compound	symmetry	system	theory	remark	E_vac − E_VBM [eV]
cubic Au3Y3Sb4	I-43d, No. 220	(100) surface, outermost layer 2 Sb, subsurface Y2Au2, from the bulk band edges	HSE06 hybrid DFT	-	4.81
monoclinic Ta2Sr3O8	C2/c, No. 15	(001) surface, outermost layer half a plane of Sr, subsurface O, from the bulk band edges	HSE06 hybrid DFT	-	6.19
orthorhombic TiSrSi2O7	Cmcm, No. 63	(010) surface, outermost layer Sr, subsurface 4 O, from the bulk band edges	HSE06 hybrid DFT	-	6.83
monoclinic Co2Na7RbO6	C2/m, No. 12	(001) surface, outermost layer half a plane of Rb, subsurface NaO, from the bulk band edges	r²SCAN+U	-	2.26
monoclinic NaCu2Se2O10H2	C2/m, No. 12	(20-1) surface, outermost layer O, subsurface O, Se and H, from the bulk band edges	r2SCAN meta-GGA	-	8.49
rhombohedral Ga4CdP4S	R3m, No. 160	(01-120) surface, outermost layer S, subsurface CdGa4P4, from the bulk band edges	HSE06 hybrid DFT	-	5.87
MnW2Se2S4	Pc	(100) surface, ending in S over W, S and Se, from the bulk band edges	HSE06 hybrid DFT	-	4.94
monoclinic NbCeO4	C2/c, No. 15	(11-1) surface, outermost layer O, subsurface Nb, from the bulk band edges	r²SCAN+U	-	5.60
triclinic MnRbO2	P-1, No. 2	(100) surface, outermost layer Rb, subsurface Rb and Rb, from the bulk band edges	r²SCAN+U	-	2.34
Sr6ZrO8	Fm-3m	(210) surface, ending in O over Sr2ZrO2, from the bulk band edges	HSE06 hybrid DFT	-	5.54
CdZn3Se4	Amm2	(001) surface, ending in half a plane of CdZn over Se, from the bulk band edges	HSE06 hybrid DFT	-	5.68
In3GaP4	P-43m	(210) surface, ending in P over InGa, from the bulk band edges	HSE06 hybrid DFT	-	5.33
tetragonal In2CuAgSe4	I-4, No. 82	(001) surface, outermost layer half a plane of CuIn, subsurface 2 Se, from the bulk band edges	HSE06 hybrid DFT	-	5.05
BaSO4	Pnma	(100) surface, ending in O (out of 3 O) over S, 2 O (out of 3 O), BaO, BaO and 3 O, from the bulk band edges	r2SCAN meta-GGA	-	8.68
tetragonal Al2Ca3O6	I4/mmm, No. 139	(101) surface, outermost layer AlO, subsurface O, from the bulk band edges	HSE06 hybrid DFT	-	5.44
double perovskite IrNd2NaO6	-	(001) surface, outermost layer 1.5 O (out of 2 O), subsurface NaIr, from the bulk band edges	HSE06 hybrid DFT	4f levels left out	6.11
LaZnPO	P4/nmm	(101) surface, ending in P over ZnO, from the bulk band edges	r2SCAN meta-GGA	-	4.73
orthorhombic BeCdS2	Pmc21, No. 26	(110) surface, outermost layer CdBeS, subsurface S, from the bulk band edges	r2SCAN meta-GGA	-	5.97
CaWF5	C2/c	(11-2) surface, ending in 2 F over F, from the bulk band edges	r²SCAN+U	-	5.85
tetragonal Ir4Ge5	P-4c2, No. 116	(104) surface, outermost layer Ge, subsurface 2 Ge, from the bulk band edges	r2SCAN meta-GGA	-	4.60
tetragonal In3Ru	P42/mnm, No. 136	(111) surface, outermost layer 2 In, subsurface Ru, from the bulk band edges	HSE06 hybrid DFT	-	4.28
tetragonal MgCu2GeSe4	I-42m, No. 121	(101) surface, outermost layer half a plane of Mg, subsurface Se, from the bulk band edges	r2SCAN meta-GGA	-	5.41
monoclinic Sn2Tl2S3	C2/c, No. 15	(20-1) surface, outermost layer TlSnS, subsurface S, from the bulk band edges	r²SCAN+rVV10	-	4.53
tetragonal ZnCd2MgTe4	I-4, No. 82	(102) surface, outermost layer Te, subsurface MgCd2ZnTe3, from the bulk band edges	HSE06 hybrid DFT	-	5.89